When interstitial Cu at the Cd core of the Frank partial of interstitial type in CdTe (space group F$\bar{4}$3m) (Burgers vector b = 1/3⟨111⟩, dislocation line ∥ ⟨110⟩, stacking fault plane (111), most stable core found, defect spacing along the line 18.5 Å) is calculated with r²SCAN, the distance between Cu and its closest neighboring atom at the core, charge +1 is 2.50 Å, the Löwdin atomic charge of Cu at the dislocation core (defect charge state +1) is 0.37 e, the separation between the most favourable binding site and the centre of the dislocation core in charge state +1 is 2.0 Å and the Voronoi excess volume, before segregation, of its most favourable core site at charge +1 is -3.9 %.